vdW-DF2 run on CO2 adsorption complex on clean W(110), molecular adsorption, coverage 0.88 nm⁻² (remark: at best metastable, as a reacted form is lower in r2SCAN+rVV10) finished: shortest adsorbate–surface C–W distance = 2.14 Å